Computed values

| Compound | Symmetry | System | expt. | Functional | Remark | Result |
|---|---|---|---|---|---|---|
| L12 Ag3Mg (111) | Pm-3m | 4.8 Å thick film | - | PBE+D3(BJ) | doubtful: it includes the strain energy of another functional's geometry | specific surface energy 1.2 J m⁻² |
| FeSi-type CoSi (001) | - | 6.6 Å thick film | CoSi (P213): work function 4.87 eV (polycrystal) | DFT-PBEsol | - | work function 4.5 eV |